Calculated properties

Task: estimate the DFT-LDA result for WP [P63mc].
Answer: DOS near EF (about ±0.2 eV) 0.648 states/eV per atom and average Fermi velocity 4.482 10⁵ m/s

Q: What does GGA-PBEsol give for BC8 Ge?
A: The DOS near EF (about ±0.2 eV) is 0.193 states/eV per atom.